First-principles data

With GGA-PBEsol, we obtain for HfTaNbWSi2 [Cm] an electronic density of states near the Fermi level (within about 0.4 eV) of 0.633 states/eV per atom.

Calculations on RuTiZrPb3O9 [Amm2, No. 38] with r²SCAN yield an electronic density of states near the Fermi level (within about 0.4 eV) of 0.120 states/eV per atom, a degree of spin polarisation around E_F of -92.10 % and a max. atomic spin moment m_s of 1.214 μ_B.

With r²SCAN, we obtain for FeCo2Pt5 [Cm] an electronic density of states near the Fermi level (within about 0.4 eV) of 0.682 states/eV per atom, a degree of spin polarisation around E_F of -38.79 %, a max. atomic spin moment m_s of 3.461 μ_B and a configurational energy (Cmmm ordering taken as zero) of -2.626 meV per atom.

Calculations on SnY4PTe2 [Imma, No. 74] (C2/m ordered phase, 46% dissimilar pairs) with r2SCAN+SOC yield an electronic density of states near the Fermi level (within about 0.4 eV) of 0.303 states/eV per atom.

Calculations on SnAu2Te3 [Cmc21, No. 36] with r²SCAN yield an electronic density of states near the Fermi level (within about 0.4 eV) of 0.288 states/eV per atom.

With HSE, we obtain for Mo6MnFeAl4C4 [Cm] (+0.8% uniaxial strain along [010]) an electronic density of states near the Fermi level (within about 0.4 eV) of 0.320 states/eV per atom, a degree of spin polarisation around E_F of -10.36 % and a max. atomic spin moment m_s of 2.584 μ_B.

With HSE12, we obtain for Ni4Rh3PdAs2P2 [Pmm2, No. 25] an electronic density of states near the Fermi level (within about 0.4 eV) of 0.243 states/eV per atom.

Calculations on RhRuZrMg [P-43m, No. 215] with AM05 yield an electronic density of states near the Fermi level (within about 0.4 eV) of 0.503 states/eV per atom.

Calculations on Al6Zr3HfSc2 [C2, No. 5] (Imm2 ordered phase, 33% dissimilar pairs) with HSE yield an electronic density of states near the Fermi level (within about 0.4 eV) of 0.579 states/eV per atom.

With HSE, we obtain for WVO4 [Pmc21, No. 26] (at the lattice parameters of TiVO4) an electronic density of states near the Fermi level (within about 0.4 eV) of 0.116 states/eV per atom, a degree of spin polarisation around E_F of -0.57 % and a max. atomic spin moment m_s of 1.583 μ_B.

Calculations on AlZnCo2Rh2Ti2 [Fmm2, No. 42] with MS-B86bl yield an electronic density of states near the Fermi level (within about 0.4 eV) of 0.602 states/eV per atom.

Calculations on Ag8In3Au [R3m] with SG4 (remark: doubtful: the k-mesh, or the interpolation on it, may be too coarse) yield an electronic density of states near the Fermi level (within about 0.4 eV) of 0.361 states/eV per atom.